Simulation summary

Fe4Co8InGa3 (Pm-3m) | DFT (r2SCAN) | net magnetic moment μ 1.31 Bohr magnetons per atom
Fe<sub>4</sub>Pt<sub>2</sub>Pd<sub>2</sub>Ni, slab cut parallel to the (100) plane, film thickness ~11 Å, plane indexed on the ordered lattice | rMS-RPBEl | net magnetic moment μ 1.61 Bohr magnetons per atom
Mn<sub>2</sub>CoPd<sub>8</sub> (C2/m, no. 12) | MACE-MPA-0 (machine-learned potential) | Θ<sub>D</sub> (elastic) 308.9 K
(100) SrCa<sub>2</sub>Pd<sub>2</sub> surface (P4/mbm, no. 127), 7.9 Å thick film | MACE-MPA-0 (machine-learned potential) | γ<sub>surf</sub> 0.44 J/m^2